Computed values

PbY$_{2}$O$_{2}$ in I4/mmm (temperature: 1200) was studied in PET-MAD, where its difference between the largest and the smallest expansion along the cell's axes, from 300 K to 1200 K, in dynamics under a universal potential equals 13.6 10⁻⁶/K.
Nd$_{3}$AsSe$_{2}$ in Immm (temperature: 1200) was studied in PET-OMat, where its difference between the largest and the smallest expansion along the cell's axes, from 300 K to 1200 K, in dynamics under a universal potential equals 0.9 10⁻⁶/K.